r²SCAN ΔSCF on r²SCAN+rVV10 geometries run on uncovered (111) face of palladium, surface Pd atom (bonded to 9 Pd, and to C of the adsorbate; level with the adsorbate-free surface's top heavy atom; Pd-Pd 2.76 to 2.79 Å, Pd-adsorbate C 2.22 Å) beside intact adsorbed Ru(EtCp)2, coverage 0.95 × 10¹⁴ cm⁻² (remark: its lab check passed, but had no case like this; partly dissociated, with a bond stretched by over 18%) finished: Pd 3d5/2 BE (vs. EF, one-point calibration to experiment) = 335.32 eV, XPS chemical shift of Pd 3d5/2 from the substrate component = 0.23 eV, initial-state component of the Pd 3d5/2 binding energy shift with respect to the substrate line = -0.12 eV, final-state component of the Pd 3d5/2 CLS (referenced to the substrate line) = 0.35 eV